{"formula": "monoclinic HfO2", "sg": "P21/c", "case": "Y on Hf's site next to interstitial Li, charge +1, spin 1/2, about C1 symmetry, nucleus: Hf with 7 O at 2.03 to 2.23 Å, 2.23 Å from the atom with the most spin", "xc": "DD-PBE0 on HSE06 geometries", "remark": "a lower, rearranged state exists", "net unpaired spin inside the atomic Voronoi polyhedron [electrons]": -0.011}